HSE06 predicts that B11 TiAu (remark: doubtful: it includes the strain energy of another functional's geometry) has a formation energy of -0.44 eV per atom. HSE06 predicts that TiRh5 (#65) has a density of states within about 0.2 eV of the Fermi level of 0.712 states/eV per atom. r2SCAN+rVV10 gives KSbO3 (Fd-3m) a calculated widest gap near the Fermi level of 2.009 eV and a calculated gap between filled and empty levels of 2.009 eV. r2SCAN gives Ga replacing Pt in calcium hexafluoroplatinate (#148) (substituted fraction x = 1/4) a lattice constant a of 5.211 Å, a lattice constant c of 14.74 Å, a mean distance from the doped site to its 6 nearest neighbours of 1.902 Å and a change in volume per atom of -1.297 %. r2SCAN gives Cu4Zn2Sn2CSe7 (#1) (two solute atoms near each other) (remark: doubtful) an interaction energy of the pair (negative for attraction) of 0.070 eV. r2SCAN predicts that the (100) surface of CrIr (Cmmm) (5.7 Å film) (remark: doubtful) has a mean distance to the nearest neighbour of 2.504 Å, a distance between the film's outermost nuclei of 5.385 Å and a shortest distance between two atoms of 2.400 Å. PBEsol gives the (11-20) face of PtPd2Ni4 (#160) (5.3 Å thick layer) a surface energy of 2.24 J/m². r2SCAN gives the (001) surface of tetragonal YC2 (I4/mmm) (12.3 Å film) a surface energy of 1.13 J/m². r2SCAN gives SrLaIr (#11) a density of states within about 0.4 eV of the Fermi level of 0.545 states/eV per atom. rMS-RPBEl predicts that SnHgS2 (#166) has a hole mass (harmonic mean over directions) of 0.727 m_e. PBEsol gives the (110) face of NbVRu2 (#123) (8.2 Å thick layer) a work function of 4.74 eV. HSEsol predicts that Pb4GeTe5 (I4) has a calculated band gap of 1.22 eV. HSE06+D3(BJ) gives In3Se4 (R-3m) a density of states within about 0.4 eV of the Fermi level of 0.167 states/eV per atom. r2SCAN+SOC predicts that Zr12C6As2PSe3 (P-62m) has a volume of 16.4 Å³ per atom. HSE12 gives the (010) face of Zn3Se2Te (#9) (6.1 Å thick layer) (remark: doubtful: it includes the strain energy of another functional's geometry) a surface energy of 0.34 J/m². SOGGA gives Mg15Rh3CuHg2 (#12) a density of states within about 0.4 eV of the Fermi level of 0.433 states/eV per atom and an energy of mixing from Mg5RhCu and Mg5RhHg in the P4/mmm structure of 2.784 meV/atom. r2SCAN gives the (001) surface of Mg5In6Al (Immm) (6.8 Å film) a mean distance to the nearest neighbour of 3.108 Å, a distance between the film's outermost nuclei of 4.638 Å and a shortest distance between two atoms of 3.066 Å. HSE06 predicts that the (10-10) face of AgCrTe2 (#166) (4.5 Å thick layer) has a density of states within about 0.2 eV of the Fermi level of 0.251 states/eV per atom, a spin polarisation near the Fermi level of 63.78 % and a largest spin moment on one atom of 4.083 μB. PBEsol+SOC predicts that CoNi3 (#166) has a net magnetic moment of 0.86 μB per atom. Measurements on CoNi3 (Fm-3m) find a saturation moment per atom of 0.9 μB (extrapolated to 0 K and infinite field, magnetic induction). WC predicts that the (111) surface of RhPt3 (Pm-3m) (6.7 Å film) has a calculated band gap of 0.00 eV. PBEsol predicts that the (010) face of BaAgSbSe3 (#11) (10.6 Å thick layer) has an ionization potential of 4.41 eV. HSE06 predicts that the (101) face of Pd2Ge (#139) (13.3 Å thick layer) has a calculated band gap of 0.00 eV. r2SCAN gives the (100) face of HfRuPdGa (#119) (8.4 Å thick layer) a surface energy of 2.05 J/m². PBEsol predicts that La2Rh2Au (#127) has a density of states within about 0.2 eV of the Fermi level of 0.608 states/eV per atom, a shear modulus (Hill average) of 23.92 GPa, a Young's modulus (Hill average) of 66.62 GPa, an elastic constant C11 of 136.3 GPa, an elastic constant C12 of 86.67 GPa and an elastic constant C13 of 86.36 GPa.